Calculated properties

We ran r2SCAN+U+rVV10 on CaPbMnCl6 (P-31c) (at 300 K) and found that its phononic part of the thermal conductivity is 0.88 W m-1 K-1, its lattice thermal conductivity without isotope scattering is 0.88 W m-1 K-1, its lattice thermal conductivity κ$_{L}$ for 100 nm grains is 0.78 W m-1 K-1, its lattice thermal diffusivity (D$_{lat}$) is 0.60 mm²/s, its C$_{V}$/V is 1.46 MJ/(m³ K) and its heat-capacity-weighted relative anharmonic linewidth (% of phonon frequency) is 6.9.